{"formula": "an interstitial O2 molecule in amorphous Ga-Zn oxide (Ga:Zn = 1:5)", "case": "at a site beside a void where it rests at charge 0 as a triplet O2 molecule, with O bonded to no metal, and O bonded to Zn at 2.46 Å", "xc": "HISS", "remark": "a learned potential made the glass; not checked against measurements, and a related check on crystals missed; one site in one model; includes a lasting rearrangement of the glass", "transition level (0/2-) below Ec [eV]": 1.14, "acceptor level (0/1-) below Ec [eV]": 1.46, "double acceptor level (1-/2-) below Ec [eV]": 0.81}
{"formula": "gas-phase dissociation As(iPr)Cl2 → As(iPr)Cl + Cl", "xc": "PBE0-D3(BJ)//ωB97X-D3(BJ)", "remark": "not checked against measurements", "bond dissociation energy at 0 K [eV]": 3.34}
{"formula": "amorphous In-Zn oxide (In:Zn = 1:3)", "case": "Zn atom (bonded to 4 O; 3.74 Å from the defect) at interstitial H (charge -1; as H on metal; nearest metals Zn at 1.6 Å, Zn at 1.7 Å, In at 2.7 Å, Zn at 2.7 Å and In at 2.8 Å)", "xc": "LAK on r²SCAN geometries", "remark": "such values missed their lab check; a learned potential made the glass; usually not the lowest form at this charge", "⁶⁷Zn quadrupole coupling constant (C_Q) [MHz]": 20.4}
{"formula": "Ru(tmm) adsorbed on Ru(0001) precovered with 11.8 O per nm²", "case": "1.02 nm² cell, tmm: trimethylenemethane", "xc": "RPBE//rev-vdW-DF2", "remark": "the same calculation in rev-vdW-DF2 missed its lab check on clean surfaces; it binds differently on the clean surface", "E_ads − E_ads(clean surface), positive if weaker [eV]": 0.86}
{"formula": "Lu-doped orthorhombic Pbcn Hf0.5Zr0.5O2 with 6.25% of cation sites doped and charge-compensating O vacancies on 1.56% of O sites", "case": "zero pressure, one Hf15Zr15Lu2O63 SQS", "xc": "DFT-r2SCAN", "remark": "not checked against measurements", "energy relative to the polar orthorhombic Pca2_1 phase [meV per formula unit]": 77.2}
{"formula": "the gas-phase dissociation SeO2Cl → SeO2 + Cl", "xc": "PBE0-D3(BJ)//ωB97X-D3(BJ)", "remark": "not checked against measurements", "bond dissociation energy at 0 K [eV]": 0.87}
{"formula": "reaction Ru(acac)2(CO)2* + H* → Ru(acac)(CO)2* + Hacac* on Al-terminated RuAl(100)", "case": "Hacac: acetylacetone (enol), acac: acetylacetonate", "xc": "r²SCAN+rVV10//rev-vdW-DF2", "remark": "this method puts whole depositions too far uphill", "ΔrE for separately adsorbed species [eV]": -2.19}
{"formula": "InGaZnO4 (R3m) with Tl on 25% of the In sites (3.1×10²¹ cm⁻³)", "case": "crystal with Ga and Zn in separate layers, periodic array of neutral dopants, at the undoped r2SCAN lattice, no spin-orbit coupling", "xc": "TASK on r²SCAN geometries", "remark": "not checked against measurements", "VBM shift upon doping, with host-core alignment [eV]": 0.006, "fraction of spectral weight preserved at the valence band edge [%]": 99, "VBM weight on Tl [%]": 0.3, "CBM energy of the doped crystal relative to the pristine CBM, after alignment at the host cores [eV]": -0.421, "Bloch character retained by the conduction band edge [%]": 90, "Tl contribution to the conduction band minimum [%]": 22}
{"formula": "clean (010)-oriented NiSi surface (Pnma convention, b shorter than a and c)", "case": "F atom (in C4F6, which has no bond to the surface; bonded to C; F-C 1.30 Å; one of 2 alike) of reacted octafluorocyclobutane (split into C4F6 (with no bond to the surface) and 2 × F (on Si)), areal coverage of 0.89 per square nanometer", "xc": "RPBE ΔSCF on r²SCAN+rVV10 geometries", "remark": "not checked against measurements; the thin slab distorts; the surface is metastable, as it has a lower form; other products may be lower; a charge-transfer final state, so the main line may lie higher", "ΔEB(F 1s) relative to C-bonded F in C4F8 gas with the surface's pre-adsorption work function added [eV]": -1.69}
{"formula": "CuAu-I ordered In0.5Ga0.5As", "case": "substitutional Ti on the Ga site, In and Ga in alternate (001) planes (the real alloy is mostly random), charge +1, atom: In with 4 As at 2.62 to 2.67 Å, 4.2 Å from the defect", "xc": "HSE06 ΔSCF on r²SCAN geometries", "remark": "such values missed their lab check, which had only other elements; one k-point can split like atoms by about 0.3 eV", "In 3d core-level binding energy shift from the defect-free crystal [eV]": 0.25}
{"formula": "(111)-oriented iridium with a clean surface", "case": "etch step O2(g) → O (on 1 Ir) + O (on 3 Ir) (O2 breaking its O-O bond), 1.02 nm^2 surface supercell", "xc": "rev-vdW-DF2//r²SCAN+rVV10", "remark": "not checked against measurements; its electronic state is in doubt", "energy change from the separated reactants to the product [eV]": -2.52}
{"formula": "nonpolar orthorhombic Pbcn Hf0.5Zr0.5O2 co-doped with 6.25% Nb on the cation sublattice and 3.12% N on the anion sublattice", "case": "zero pressure, one Hf15Zr15Nb2O62N2 SQS", "xc": "DFT-r2SCAN", "remark": "not checked against measurements", "smallest pseudocubic lattice constant [angstrom]": 4.938, "pseudocubic lattice parameter bpc, with apc ≤ bpc ≤ cpc [angstrom]": 5.217, "longest edge of the pseudocubic cell [angstrom]": 5.732}
{"formula": "single Ga atom on freestanding pristine monolayer PtSe2 in the 1T phase", "xc": "HSE06+rVV10 on r²SCAN+rVV10 geometries", "remark": "not checked against measurements; a trap on the path costs more to leave", "barrier to cross the sheet from its landing position [eV]": 1.44}
{"formula": "IrFCl⁻(g) → IrF⁻(g) + Cl(g)", "xc": "ωB97M-V//ωB97X-D3(BJ)", "remark": "not checked against measurements", "E_diss at 0 K [eV]": 5.22}
{"formula": "methyl-functionalized amorphous SiO2 (model of SiOCH) with 2.8 Si-CH3/nm² and 1.4 OH/nm²", "case": "bis(cyclopentadienyl)ruthenium adsorbed on a full inhibitor layer of butylphosphonic acid (bound by BuPO3H2 + OH* → PC4H10O3* + H2O; 0.7 per nm²), simulation cell cross-section 1.45 nm²", "xc": "r²SCAN+rVV10", "remark": "not checked against measurements; one patch of a glass that a learned potential made; the slab may have a lower form", "energy change on adsorption of the intact molecule (negative if bound) [eV]": -0.77}
{"formula": "SiO2 on Si3N4 (model 2)", "case": "Si atom (bonded to 3 N at 1.79 to 1.97 Å; 0.0 Å from the defect's centre; 2.5 Å into the amorphous Si3N4 from the interface) at a Si dangling bond (backed by three N) (charge -1; 2.5 Å into the amorphous Si3N4 from the interface) in a stack", "xc": "r²SCAN ΔSCF on HSE06 geometries", "remark": "atoms' shifts narrowly missed their lab check; one small model of the interface; the frozen core made Si's shifts 12% too large in test molecules", "Si 2p CLS vs. mean BE inside defect-free a-Si3N4 [eV]": -2.15}
{"formula": "the aqueous cleavage of the Ga-O bond of Ga(OH)2(H2O)-OGa(OH)2(H2O) (a cluster model of Ga2O3) by H2SO4", "case": "3 further explicit waters, etchant at 1 mol/L, its parts already together, a path on which the metal first binds the new group", "xc": "PBE0-D3(BJ)/SMD//B3LYP-D4", "remark": "this method missed its lab check; the change with temperature is unreliable; the metal has fewer neighbors than in many solids, so may react far more easily than its film; the metal may hold too few waters; ωB97M-V's barriers on metals are below measured ones; forms with a further bridge, which can be much lower, were left out", "decadic logarithm of the Eyring–Polanyi rate per bond in s⁻¹ at 80 °C with the pre-formed etchant complex at 1 mol dm⁻³": 4.4, "decadic logarithm of the Eyring–Polanyi rate per bond in s⁻¹ at 160 °C with the pre-formed etchant complex at 1 mol dm⁻³": 5.9}
{"formula": "substrate-free Hf0.5Zr0.5O2 film 5 cation layers thick, cut parallel to the (211) plane of the antipolar Pbca crystal", "case": "indices based on a 10.0 × 5.2 × 5.1 Å unit cell, layered Hf/Zr ordering, 4 adsorbed H2O per face, 90 Å² surface cell", "xc": "r²SCAN+rVV10", "remark": "not checked against measurements; sensitive to the arrangement of H", "average M–O_3c bond length at the higher-vacuum-level surface [angstrom]": 2.14, "mean Bader charge qB of oxygen with 3 cation neighbours at the face where the vacuum level is higher [e]": -1.32, "average M–O_4c bond length at the higher-vacuum-level surface [angstrom]": 2.17, "mean Bader charge qB of oxygen with 4 cation neighbours at the face where the vacuum level is higher [e]": -1.34, "average bond length d of OH with 1 cation neighbor on the higher-vacuum-level side [angstrom]": 2.10, "mean q_Bader of OH bound to 1 cation (face with higher E_vac) [e]": -0.68}
{"formula": "aluminum phosphide", "sg": "F-43m, no. 216", "case": "Y_Al at the ISF on the (111) plane, q = 0, with respect to the same defect in the bulk", "xc": "PBEsol on rescaled r²SCAN geometries (VASP)", "remark": "not checked against measurements", "relative energy of the site with local hexagonal stacking 0.4 Å from the fault midplane on the cation-face side [eV]": -0.137, "site energy E_site in hexagonal (ABA) stacking at a distance of 2.8 Å from the central plane of the fault in the anion-face direction [eV]": -0.032}
{"formula": "zinc-blende silicon carbide", "case": "substitutional P on the Si site, growth conditions chosen to minimise the dopant's formation energy, chemical potentials of 0 eV (P) and -0.59 eV (Si) referenced to the elements", "xc": "r²SCAN with HSE06 band edges + a hydrogenic model with r²SCAN's band mass", "remark": "not checked against measurements", "defect formation energy of the 0 charge state for EF at the valence band edge [eV]": 0.79}
{"formula": "a-InGaZnO (In:Ga:Zn = 1:3:6)", "case": "O atom (neighbours Ga at 1.92 Å (which has 4 O), Zn at 1.99 Å (4 O), Zn at 2.01 Å (4 O), Zn at 2.07 Å (4 O); 2.55 Å from the defect) at an O vacancy (charge +2; the missing O was bonded to 4 Zn; nearest metals Zn at 2.2 Å, Zn at 2.3 Å, Zn at 2.5 Å, Zn at 2.6 Å and Zn at 2.7 Å), broadening = 1 eV, energy calibrated to expt. ZnO peak", "xc": "r²SCAN with a full core hole", "remark": "such values missed their lab check; a learned potential made the glass", "rising-edge energy at 0.25 Mb in the O K-edge absorption spectrum [eV]": 532.18, "centre of gravity of the oxygen K-edge X-ray absorption spectrum over 528–548 eV [eV]": 538.58, "O K-edge XANES peak energy (peak 1 of 3) [eV]": 535.0, "energy position of oxygen K-edge XANES peak 2 of 3 [eV]": 537.7, "O K-edge XANES peak position (peak 3 of 3) [eV]": 542.6}
{"formula": "aqueous conversion of [NbO(C4H4O6)(OH)2]⁻ (distorted octahedral, singlet, ligand bound by 1 alcohol OH and 2 carboxyl O, protonated at alcohol O and coordinated alcohol O) to [NbO(C4H4O6)(OH)2]⁻ (octahedral, singlet, ligand bound by 1 alcohol O and 2 carboxyl O, protonated at alcohol O and carboxyl O)", "case": "ligand, in any protonation state: L-tartrate", "xc": "r²SCAN-D4/SMD//B3LYP-D4 with no outer waters", "remark": "not checked against measurements", "standard Gibbs energy change (ΔG°, 25 °C) [kJ/mol]": -4.1}
{"formula": "rutile-structured TiO2 with O-site co-substitution of 1 N and 1 F per 16-f.u. supercell", "case": "lowest arrangement found, stress-free, space group Fmm2, the ideal rutile cell's axes a ≤ b", "xc": "r²SCAN+rVV10", "remark": "not checked against measurements", "lattice parameter a [angstrom]": 4.594, "unit-cell edge length b [angstrom]": 4.594, "cell parameter along the c axis [angstrom]": 2.958, "formula unit volume Vfu [Å3]": 31.21, "largest deviation of α, β or γ from 90° [degrees]": 0.5}
{"formula": "amorphous InGaZnO4 of low density (4.75 g/cm³)", "case": "O atom (bonded to 1 In, 1 Ga and 1 Zn; 3.80 Å from the defect) at interstitial H (charge +1; as a hydroxyl; nearest metals Zn at 2.4 Å, Zn at 2.4 Å, Ga at 2.7 Å, In at 2.9 Å and Zn at 3.4 Å)", "xc": "HSE06 on r²SCAN geometries", "remark": "such values missed their lab check; a learned potential made the glass", "¹⁷O NMR quadrupolar coupling parameter C_Q [MHz]": 4.62}
{"formula": "a-GaZnO (Ga:Zn = 5:1)", "case": "Ga atom (neighbours O at 1.78, 1.85, 1.86 and 1.88 Å; nearest metal Ga at 3.05 Å; 2.3 Å from the defect) at an O vacancy holding two H (charge +1; as unbonded H and H on metal; the missing O was bonded to 3 Ga; nearest metals Ga at 1.7 Å, Ga at 2.1 Å, Ga at 2.5 Å, Ga at 3.0 Å and Ga at 3.4 Å)", "xc": "HSE06 on r²SCAN geometries", "remark": "a learned potential made the glass; this form is never the stable one in HSE06", "atomic s spin population ρs in the PAW sphere [electrons]": -0.006, "p-orbital spin population in the atom's PAW sphere [electrons]": -0.005, "net spin of d character in the atom's projector augmented-wave sphere [electrons]": 0.006}
{"formula": "bare Ru(0001) versus amorphous Si3N4 with 4.3 NH2 and 4.3 NH per nm²", "case": "initial uptake of bis(ethylcyclopentadienyl)ruthenium after the inhibitor trimethylamine (100 Pa; a layer with a one-molecule gap in each cell wherever it stays), precursor partial pressure 10 Pa", "xc": "transition-state theory on rev-vdW-DF2//r²SCAN+rVV10 (no better than guessing on published processes)", "remark": "this method missed its lab check on sticking probabilities; first steps on ideal surfaces, not a film's selectivity; one patch of a glass that a learned potential made; the slab has a lower form; this approach missed its lab check on selectivity; uptake on Ru(0001) may be too high; uptake on Si3N4 is rough", "orders of magnitude by which uptake on Ru(0001) is faster than on Si3N4 at 150 °C": 24.2, "orders of magnitude by which uptake on Ru(0001) is faster than on Si3N4 at 250 °C": 20.3, "orders of magnitude by which uptake on Ru(0001) is faster than on Si3N4 at 350 °C": 17.1}
{"formula": "Cr3Si-type Nb3Sb", "case": "r2SCAN-relaxed structure", "xc": "HSE06 + Boltzmann transport with a constant mean free path", "remark": "not checked against measurements", "orbital contribution to the transverse MR ratio (3-axis avg., B·λ = 100 T·nm) [%]": 6.1, "orbital contribution to the transverse MR ratio (3-axis avg., B·λ = 1000 T·nm) [%]": 110, "longitudinal orbital MR ratio [ρ(B) − ρ(0)]/ρ(0) at Bℓ = 100 T nm, three-axis mean [%]": 2.1, "longitudinal orbital MR ratio [ρ(B) − ρ(0)]/ρ(0) at Bℓ = 1000 T nm, three-axis mean [%]": 24}
{"formula": "unimolecular decomposition of the isolated Ru(CO)2(N2) cation to Ru(CO)(N2) + CO⁺", "xc": "ωB97M-V//ωB97X-D3(BJ)", "remark": "not checked against measurements; unsure, as CCSD(T) disagrees", "E_diss at 0 K [eV]": 8.74}
{"formula": "aqueous conversion of [Cu(P2O7)(H2O)4]²⁻ (octahedral, doublet, ligand bound by 2 phosphoryl O) to [Cu(HP2O7)(OH)(H2O)2]²⁻ (square pyramidal, doublet, ligand bound by 2 phosphoryl O, protonated at phosphoryl O)", "case": "balanced by liquid water; ligand, in any protonation state: pyrophosphate", "xc": "r²SCAN-D4/SMD//B3LYP-D4 with no outer waters", "remark": "not checked against measurements", "standard Gibbs energy change (ΔG°, 25 °C) [kJ/mol]": 10.7}
{"formula": "coherent epitaxial Fe layer on an fcc Co(100) substrate", "case": "θ = 1 ML", "xc": "r²SCAN+rVV10", "work function [eV]": 4.99, "min. distance, first deposited layer to substrate cobalt atoms [angstrom]": 2.53, "first-layer Bader charge per atom [e]": 0.09, "surface-layer spin moment per atom, magnitude, from Hirshfeld analysis [Bohr magnetons]": 2.93, "top-layer d-band centroid relative to the Fermi energy [eV]": -1.22}
{"formula": "CH3 substituting for N in freestanding monolayer h-BN", "xc": "rev-vdW-DF2", "remark": "the same atoms are lower as another defect; such values missed their lab check", "transition level (2+/0) above Ev [eV]": -1.47, "defect level ε(+2/0) with respect to the vacuum level [eV]": -7.44, "transition level (0/2-) above Ev [eV]": 4.93, "defect level ε(0/-2) with respect to the vacuum level [eV]": -1.04}
{"formula": "amorphous In-Ga-Zn oxide (In:Ga:Zn = 3:1:1)", "case": "O atom (of a hydroxyl; neighbours Ga at 2.03 Å (which has 6 O), In at 2.18 Å (4 O), In at 2.22 Å (6 O); H at 0.971 Å; 0.97 Å from the defect) at interstitial H (charge -1; as a hydroxyl; nearest metals Ga at 2.3 Å, In at 2.5 Å, In at 2.5 Å, In at 2.8 Å and Ga at 2.9 Å)", "xc": "DFT-r2SCAN", "remark": "not checked against measurements; a learned potential made the glass; it may ionize in a larger cell; metals trap two of the electrons, and in HSE06 such forms are almost never as stable as charge +1; includes a lasting rearrangement of the glass; without the cell's charged background, about 0.2 eV higher per unit of positive charge; with the core hole its sign may differ", "initial-state O 1s binding energy relative to the average for oxygen in the defect-free film [eV]": 0.81, "change in the atom's initial-state O 1s binding energy on introducing the defect [eV]": 1.15}